| Compound | System | Functional | Remark | ¹⁷O QCC (C_Q) [MHz] |
|---|---|---|---|---|
| amorphous InGaZnO4 (a-InGaZnO4) | O atom (bonded to 1 In, 1 Ga and 1 Zn; to 1 In, 1 Ga and 2 Zn without the defect; 2.98 Å from the defect) at an O vacancy (charge +2; the missing O was bonded to 1 In and 3 Zn; nearest metals Zn at 2.2 Å, In at 2.2 Å, Zn at 2.4 Å, Zn at 2.5 Å and Zn at 3.3 Å) | LAK on r²SCAN geometries | such values missed their lab check; a learned potential made the glass | 4.99 |